nickel monoboride (NiB) (Pnma); DFT (r2SCAN); average interband ε₂ between 800 and 2500 nm: 27
FeAlF6 (P-31c); r²SCAN+U; ratio of bulk to shear moduli (K/G): 1.07; longitudinal sound velocity: 6.01 km s⁻¹; S-wave velocity V_S: 3.88 km s⁻¹; average sound velocity: 4.25 km s⁻¹; Debye temp.: 569 K; minimum lattice thermal conductivity: 1.5 W/(m K)
Cu3AuZn2 (C2/c); DFT (r2SCAN); average Bader charge of Cu: 0.00 e; average Bader charge of Au: -0.69 e; average Bader charge of Zn: 0.35 e
BaPt3In2 (P6/mmm); DFT (r2SCAN); G-modulus: 50.3 GPa; elastic modulus: 131 GPa; negative ratio of transverse to axial strain: 0.30; mass density: 12.1 g cm⁻³; inverse volume compressibility: 107 GPa; universal anisotropy index A^U: 0.16
ZrNbSe4 (C2/m); r²SCAN+rVV10; reflectance trough wavelength: 440 nm; reflectance at the dip: 23 %
CaY2ScSe4 (P2/m); DFT (r2SCAN); imaginary part of the dielectric constant due to interband transitions at 0.5 eV: 37; imaginary part of the dielectric constant due to interband transitions at 0.75 eV: 9.7; imaginary part of the dielectric constant due to interband transitions at 1 eV: 4.2; imaginary part of the dielectric constant due to interband transitions at 1.25 eV: 3.1; imaginary part of the dielectric constant due to interband transitions at 1.5 eV: 2.3; imaginary part of the dielectric constant due to interband transitions at 2 eV: 1.3
LiBaAuS2 (P2/c); hybrid DFT (HSE06); computed band-gap energy: 2.59 eV
Sr3CaH4Br4 (P4mm); r²SCAN+rVV10; V_zz(Ca): 1.13 ×10²¹ V/m²; asymmetry parameter η of the Ca EFG tensor: 0.00; Ca quadrupolar coupling magnitude: 1.11 MHz; highest-frequency Ca NQR line: 0.238 MHz
Rb4SnO3 (Cc); r²SCAN+rVV10; computed smallest direct gap: 2.19 eV; computed band gap with SOC: 2.12 eV
Mg4NCl5 (C2/m); hybrid DFT (HSE06); computed smallest direct gap: 4.82 eV; computed band gap with SOC: 4.82 eV
NaMn2Cl6 (C2/m); r²SCAN+U shifted to the HSE06 gap; 589 nm refractive index for polarization 39° off the c-axis: 1.74; refractive index for 589 nm light polarised at an angle of 42° to the a-axis: 2.08; refractive index along the b axis at 589 nm: 2.31
alpha-SnS (Pnma); r²SCAN+rVV10; elastic constant C11: 52.9 GPa; elastic constant C12: 15.8 GPa; elastic constant C13: 18.9 GPa; elastic constant C22: 85.1 GPa; elastic constant C23: 34.7 GPa; elastic constant C33: 36.9 GPa
La4AuAsTe2 (P2/m); r²SCAN+rVV10; saturation magnetization: 0.027 T; electron spin polarisation at ε_F: 3 %
Sr3InTi2O9 (P-3m1); DFT (r2SCAN); V_zz(In): -1.69 ×10²¹ V/m²; asymmetry parameter η of the In EFG tensor: 0.00; In quadrupolar coupling magnitude: 31.5 MHz; highest-frequency In NQR line: 5.25 MHz; V_zz(Ti): 0.47 ×10²¹ V/m²; asymmetry parameter η of the Ti EFG tensor: 0.00
EuB2S4 (P21/c); DFT (r2SCAN); nearest-neighbour B–S distance: 1.88 angstrom; nearest-neighbour Eu–S distance: 2.93 angstrom
YNiGa2Al2 (Cmcm); DFT (r2SCAN); elastic constant C44: 49.1 GPa; elastic constant C55: 80.9 GPa; elastic constant C66: 63.4 GPa